Calculated properties

harmonic transition-state theory on RPBE//rev-vdW-DF2 run on Zn(C2H5)2* dissociation into Zn(C2H5)* and C2H5* on I-precovered Mo(110) (5.3 I/nm²), supercell area of 1.12 nm² (remark: may be too fast, as any rise to the separated fragments isn't counted; the reactant is unbound in this method, so this means little) finished: log10 of the forward rate coefficient in s⁻¹ at 200 °C = 12.2, log10 of the forward rate coefficient in s⁻¹ at 300 °C = 12.2, log10 of the forward rate coefficient in s⁻¹ at 400 °C = 12.2